Calculated properties

Formula; Space group; Case; Functional; Result
HfC; Fm-3m, #225; point defect Ni_i; r2SCAN meta-GGA; "QTAIM atomic charge q(Ni) -0.04 e; μ(Ni) 0 μB; relaxation volume ΔV_rel 15.3 Å3; shortest nickel-carbon distance 2.02 Å; shortest nickel-hafnium distance 2.27 Å"
MoC; P-6m2, #187; point defect Ni_i; r2SCAN meta-GGA; "QTAIM atomic charge q(Ni) -0.18 e; μ(Ni) 0 μB; relaxation volume ΔV_rel 13.1 Å3; shortest nickel-carbon distance 1.83 Å; shortest nickel-molybdenum distance 2.32 Å"